First-principles data

- orthorhombic TaNiTe<sub>2</sub> (space group Pmna): r²SCAN+rVV10 small-sphere absorption in water over the 400–700 nm range 11 μm²/μm³, small-sphere absorption in water over the 700–1350 nm range 4.4 μm²/μm³